Simulation summary

DFT-r2SCAN predicts that ZrV3B4 [Pmm2, orthorhombic] has an electron-phonon coupling constant λ of 0.260 and an electrons' mean free path at 300 K of 8.277 nm.
rVV10 predicts that Na [Im-3m] (-1.5% biaxial strain in the (111) plane) has a density of states within about 0.2 eV of the Fermi level of 0.439 states/eV per atom, a mean Fermi velocity of 10.95 10⁵ m/s, a Drude plasma energy (mean over directions) of 6.231 eV, a Drude plasma energy (in the basal plane) of 6.233 eV, a Drude plasma energy (along c) of 6.228 eV and a resistivity times mean free path, ρλ (mean over directions) of 13.37 10⁻¹⁶ Ω m². Measurements on unstrained Na (Im-3m) find a plasma energy of 5.91 eV (from optical plasma edge, core polarisation neglected). Measurements on unstrained Na (bcc, Im-3m) find a plasma energy of 5.71 eV (optical).
DFT-r2SCAN predicts that TaWV2S8 [Pmm2, orthorhombic] (+2.4% biaxial strain in the (010) plane) has a net magnetic moment of 0.21 μB per atom.
DFT-PBEsol gives LaPt2Cd2 [I4/mmm, tetragonal] (on the lattice of LaPt2Sn2) (remark: doubtful) a Drude plasma energy (along c) of 4.270 eV.
MACE-MPA-0 (machine-learned potential) gives LaSc3S4 [Pm-3m, cubic] (+1.5% biaxial strain in the (001) plane) (remark: without LO-TO splitting) a highest zone-center phonon frequency of 348 cm⁻¹.
PET-MAD-S 1.6 (machine-learned potential) predicts that 3C-silicon carbide [F-43m, cubic] (+1.5% shear strain between [110] and [001]) has an energy relative to the unstrained cell of 1.711 meV/atom and a shear stress of 3.473 GPa.
DFT-r2SCAN gives TaTiCN [Pmm2] a formation energy of -0.82 eV per atom.
r2SCAN+D3(BJ)-ATM gives K2OsO2Br3Cl [Fmm2] a volume of 25.6 Å³ per atom.